Calculated properties

the aqueous conversion of [Cu(C3H2O4)(OH)]²⁻ (T-shaped, singlet, ligand bound by 2 carboxyl O) to [Cu(C3H2O4)(OH)]²⁻ (linear, singlet, ligand bound by 1 carboxyl O), ligand, in any protonation state: malonate; ωB97M-V/SMD//B3LYP-D4 with no outer waters (remark: not checked against measurements); standard free energy change ΔG° at 25 °C -10.1 kJ mol⁻¹
In-substituted polar orthorhombic ZrO2 with In on 6.25% of cation sites and 1.56% of the O sites vacant to compensate it, one Zr30In2O63 quasi-random supercell as a single-domain (001) film, equibiaxial strain of +2%, Voigt axes set with 1 on the long axis and 3 on the polarization vector counted from the fluorite structure; r²SCAN+rVV10 (remark: not checked against measurements); piezoelectric charge constant d33,f of a clamped film, perpendicular to the film plane -5.68 pm/V
HfZrO4 (Cmmm), Cr on Hf's site; hybrid DFT (HSE06) (remark: this method missed its lab check on levels); emission linewidth at 300 K for electron capture by the 0 charge state 0.72 eV
solid Dy(iPr-guan)3, molecular solid, P-1, 2 f.u. per primitive cell; PBE0-D4//rev-vdW-DF2 (remark: the same calculation in rev-vdW-DF2 missed its lab check on differences between like compounds; melting and decomposition are ignored; this method overstates metal-organics' vapor pressures, on average over tenfold); log10 vapour pressure (Pa) at 25 °C -1.8; log10 vapour pressure (Pa) at 150 °C 4.2; log10 vapour pressure (Pa) at 200 °C 5.7; log10 vapour pressure (Pa) at 250 °C 6.9; sublimation temperature T_sub at a vapour pressure of 1 mmHg 370 K
cyclo[CH2CH2CH2CH2CH] on Al-terminated θ-CuAl2(001); RPBE//rev-vdW-DF2 (remark: the same calculation in rev-vdW-DF2 missed its lab check); E_f (vs. CH4(g), H2(g)) 4.71 eV
methylated amorphous SiO2 (a model of SiOCH), with 2.8 Si-CH3 and 1.4 OH per nm², B2H6 adsorbed, 1.45 nm² cell, gas at 10 Pa; transition-state theory on r²SCAN+rVV10 (remark: not checked against measurements; one patch of a glass that a learned potential made; the slab may have a lower form); base-10 logarithm of the equilibrium fractional coverage of the intact adsorbate at 250 °C, without reactions -7.4
aqueous cleavage of the Si-H bond of Si(SiH3)(PH2)(OH)-H (a cluster model of silicon with phosphorus) by OH⁻, plus 3 explicit H2O, etchant conc. 1 M, proceeding associatively; ωB97M-V/SMD//B3LYP-D4 (remark: this method missed its lab check); E_el(product complex) − E_el(separated reactants) -131.8 kJ mol⁻¹
beta-Si3N4 (P63/m), B on Si's site, charge -1; DFT (r2SCAN) (remark: such values missed their lab check; the frozen core may make Si's shifts 10 to 20% too large); mean initial-state Si 2p binding energy shift of 2 atoms at 2.8 Å from the defect centre, relative to the pristine crystal -0.67 eV; mean initial-state Si 2p binding energy shift of 2 atoms at 2.9 Å from the defect centre, relative to the pristine crystal -0.61 eV; mean initial-state Si 2p binding energy shift of 4 atoms at 3.0 Å from the defect centre, relative to the pristine crystal -0.64 eV
gaseous SiI⁻, triplet, anion of: iodosilylidyne radical; B2GP-PLYP-D3(BJ)//ωB97X-D3(BJ) (remark: the singlet is spin-contaminated, so the true gap is probably about twice this); ΔE(triplet → singlet) excluding zero-point energy 0.24 eV
unsupported (100) nanosheet comprising 6 cationic layers of orthorhombic Pbcn-HfO2, Miller indices referred to a 4.9 × 5.7 × 5.2 Å cell, under -3% biaxial strain, clean surfaces; r²SCAN+rVV10 (remark: not checked against measurements; the film left that phase as it relaxed, and what it became depends on the search); CN_eff (cation layer 1 from the surface, two-face average) 5.0; CN_eff (cation layer 2 from the surface, two-face average) 6.4; CN_eff (cation layer 3 from the surface, two-face average) 6.5
Sb-substituted polar orthorhombic ZrO2 with Sb on 18.8% of cation sites and 4.69% of the O sites vacant to compensate it, no applied stress, random alloy modelled by one Zr26Sb6O61 SQS, single-domain, axis convention: 1 the longest axis, 3 parallel to P on the fluorite-referenced branch; hybrid DFT (HSE06) (remark: not checked against measurements; uncertain, as one strain is very soft); d33 -3.7 pm/V; d31 -12.0 pm/V; d32 -6.8 pm/V; d15 -26.4 pm/V; d24 4.8 pm/V
amorphous In-Ga-Zn-O (In:Ga:Zn = 3:1:2), Zn atom (bonded to 4 O; 2.92 Å from the defect) at an O vacancy (charge +2; the missing O was bonded to 1 In, 1 Ga and 2 Zn; nearest metals Ga at 1.9 Å, In at 2.4 Å, Zn at 2.4 Å, Zn at 2.9 Å and Zn at 3.0 Å); DFT (r2SCAN) (remark: such values missed their lab check; a learned potential made the glass; includes a lasting rearrangement of the glass); zinc-67 quadrupolar coupling C_Q 15.2 MHz; quadrupole asymmetry parameter η 0.42
solid Co(cod)(C5H5), molecular solid, P21/c, 4 f.u. per primitive cell; r²SCAN+rVV10//rev-vdW-DF2 (remark: the same calculation in rev-vdW-DF2 missed its lab check on differences between like compounds); static sublimation energy without vibrational contributions 110.3 kJ mol⁻¹; Δ_subH at 298 K 104.6 kJ mol⁻¹
bcc W(110) / one sheet of 2H-MoS2 / bcc W(110) junction, bottom→top, matched at 6:5:6 surface cells, ≤ 1.2% strain, relative twists 19° then 19° between adjacent close-packed rows, zigzag edge direction of the sheet; vdW-DF-cx (remark: the same calculation in r2SCAN missed its lab check; an idealized interface); work of adhesion (between the 2H-MoS2 and the upper W) 1.96 J/m²
NHCHCHNH adsorbed on Al/Ni-terminated NiAl(110); detailed balance with unit sticking on optB88-vdW//rev-vdW-DF2 (remark: the same calculation in rev-vdW-DF2 missed its lab check on binding energies); log10 of the thermal desorption rate constant k_des in s⁻¹ at 200 °C -4.1; log10 of the thermal desorption rate constant k_des in s⁻¹ at 300 °C -0.1; log10 of the thermal desorption rate constant k_des in s⁻¹ at 400 °C 2.7
rutile phase of TiO2, (110) film at +2% biaxial strain, space group Ima2; r²SCAN+rVV10 (remark: not checked against measurements); strain-induced energy change ΔE from the zero-stress state 36.2 meV per formula unit; average in-plane stress (tensile positive) 8.4 GPa
gallium zinc oxide (amorphous, 5 Ga per 1 Zn), O atom (bonded to 3 Ga; 3.25 Å from the defect) at an O vacancy holding two H (charge +2; as one H on metal and a hydroxyl; the missing O was bonded to 2 Ga and 2 Zn; nearest metals Ga at 1.8 Å, Zn at 2.2 Å, Ga at 2.3 Å, Zn at 2.5 Å and Ga at 3.2 Å); DFT (r2SCAN) (remark: not checked against measurements; a learned potential made the glass; without the cell's charged background, about 0.2 eV higher per unit of positive charge; with the core hole its sign may differ); initial-state contribution to the O 1s binding energy shift from the average over O atoms in the defect-free film 0.14 eV; initial-state oxygen 1s core-electron binding energy minus that of the same atom without the defect 0.37 eV
coherently strained Mg film on a WSe2 monolayer, 3 ML; r²SCAN+rVV10; surface work function 3.53 eV; minimum first-layer–substrate Se distance 2.78 Å; unsigned Hirshfeld spin moment per atom in the outermost layer 0.00 μB
gas-phase dissociative ionization e⁻ + GeMe(SiH3) → Ge(SiH3) + CH3⁺ + 2 e⁻; PBE0-D3(BJ)//ωB97X-D3(BJ) (remark: not checked against measurements); thermodynamic threshold energy at 0 K 12.59 eV
beta′-AgZn (Pm-3m); DFT (PBEsol); lattice parameter a 3.117 Å [lab value: a = 3.162 Å (CsCl type (B2))]
Ni3Si (Pm-3m), H trapped at a vacancy of Ni; RPBE on rescaled r²SCAN geometries (remark: not checked against measurements); base-10 logarithm of the number of vacancies per host atom needed to bind half of the hydrogen atoms at 100 °C -6.5; base-10 logarithm of the number of vacancies per host atom needed to bind half of the hydrogen atoms at 400 °C -4.1; base-10 logarithm of the number of vacancies per host atom needed to bind half of the hydrogen atoms at 800 °C -2.9
c-Ge (Fd-3m) at a substitutional P doping level of 6.8×10²⁰ cm⁻³ (atomic fraction 1.56%), periodic dopants in charge state q = 0, undoped lattice parameters from r2SCAN, w/o SOC, CB edge taken as E_c(L); LAK on r²SCAN geometries (remark: not checked against measurements); VBM shift upon doping, with host-core alignment -0.067 eV; fraction of spectral weight preserved at the valence band edge 99 %; P contribution to the valence band maximum 1.2 %; ΔE_C on doping (host-core aligned) -0.098 eV; Bloch character retained by the conduction band edge 96 %; P character of the CBM 2.7 %
threefold-coordinated Si atom (two Si neighbors, one O neighbor, one dangling bond) near the substrate interface in Si(001)/SiO2/HfO2 model 2, interface 1 (SiO2 on the upper Si(001) face), 0.6 Å into the Si; hybrid DFT (HSE06) (remark: one site in one model; shallow levels aren't counted); thermodynamically stable charge state with the Fermi level at the Si valence band maximum 1 e; stable charge q with the Fermi energy at the bottom of the Si conduction band -1 e
bare Ir(111) surface, Si atom (in SiH; bonded to H, and to 3 Ir of the surface; one of 2 alike) of reacted Si2H6 (split into H2Si2 (on Ir) and 4 × H (on Ir)), 0.98 nm⁻² coverage; PBEsol ΔSCF on r²SCAN+rVV10 geometries (remark: not checked against measurements; other products may be lower); Si 2p3/2 XPS chemical shift vs. Si bonded to 3 H and Si in Si2H6 vapor with the adsorbate-free substrate's work function added -1.07 eV
OH on pristine rutile-type SnO2(110), coverage 0.78 × 10¹⁴ cm⁻², molecular state; ωB97M-V//r²SCAN+rVV10 (remark: not checked against measurements; depends on the slab's thickness); ΔE_ads (negative means binding) -1.42 eV
amorphous In-Ga-Zn oxide (In:Ga:Zn = 10:1:1), In atom (bonded to 4 O; 3.52 Å from the defect) at an O vacancy (charge 0; the missing O was bonded to 3 In; nearest metals In at 1.8 Å, In at 1.8 Å, In at 3.0 Å, In at 3.2 Å and In at 3.5 Å); DFT (r2SCAN) (remark: such values missed their lab check, which had only other elements; a learned potential made the glass); ¹¹⁵In NMR quadrupolar coupling parameter C_Q 169 MHz; quadrupole asymmetry parameter η 0.28
the gas-phase dissociative ionization e⁻ + Ga(allyl)Me2 → GaMe2⁺ + allyl + 2 e⁻; ωB97M-V//ωB97X-D3(BJ) (remark: not checked against measurements); thermodynamic threshold energy at 0 K 8.44 eV
bare (001) surface of the monoclinic polymorph of WO3, ordered monolayer of the phosphonic acid C6H7O3P (R-PO(OH)2 → RPO3H* + H*, R = phenyl, H* on a surface anion), grafting density 3.69 molecules/nm², 2 per simulation cell; rev-vdW-DF2 (remark: this kind of calculation missed its lab check; such tilts were far too large; protons moved, so the layer isn't quite the equation's product); average angle between the molecular tails and the surface normal 28 degrees
amorphous In-Ga-Zn-O (In:Ga:Zn = 2:3:1), O atom (neighbours Ga at 1.88 Å (which has 4 O), Zn at 1.95 Å (4 O), Zn at 2.07 Å (4 O), Zn at 2.26 Å (5 O); H at 2.26 Å; 2.26 Å from the defect) at interstitial H (charge 0; as H on metal; nearest metals Zn at 1.8 Å, Ga at 2.6 Å, Ga at 2.7 Å, Ga at 2.9 Å and Zn at 3.1 Å); DFT (r2SCAN) (remark: a learned potential made the glass; this form is never the stable one in HSE06); A_iso(¹⁷O) -53.0 MHz; oxygen-17 principal hyperfine parameter A of smallest magnitude -29.0 MHz; intermediate-magnitude principal component of the oxygen-17 hyperfine interaction -29.0 MHz; ¹⁷O HFC tensor principal value of greatest magnitude -101 MHz
peracetic acid oxidation of the Ge-H bond of the germanium model cluster Ge(GeH3)2F-H in water, alternative to the lowest reaction path found, via single-step oxidation, 3 extra explicit waters, c(etchant) = 1 mol/L; r²SCAN-D4/SMD//B3LYP-D4 (remark: this method missed its lab check; ωB97M-V's barriers for Ge and SiGe are far above those from measured etch rates); ΔG‡ at 25 °C (maximum rise in G from the reactants or any prior minimum) 62.6 kJ mol⁻¹
one added water molecule (whole or as two hydroxyls) in amorphous In-Zn oxide (In:Zn = 1:2), at a site beside a void where it rests at charge 0 as two hydroxyls, with O bonded to Zn at 1.96 Å, Zn at 1.99 Å, In at 2.21 Å, and O bonded to Zn at 1.95 Å, Zn at 2.11 Å, Fermi level at the conduction band minimum, against water vapour; hybrid DFT (HSE06) (remark: a learned potential made the glass; not checked against measurements, and a related check on crystals missed; without dispersion; one site in one model); energy of formation for charge state 0 -0.66 eV
Be2Re (P6_3/mmc); LAK (remark: not checked against measurements); total Fermi surface area, summed over both spins 32.2 Å⁻²; average Fermi velocity 6.70 ×10⁵ m/s; DOS at E_F 0.318 states/(eV atom)